| Compound | Symmetry | System | Theory | Lowest optical phonon frequency at Γ (imaginary shown as negative) [cm⁻¹] |
|---|---|---|---|---|
| GaAlNP | No. 156 | [11-20] axis strained uniaxially by -2% | MACE-MPA-0+D3(BJ) (machine-learned potential) | 114.3 |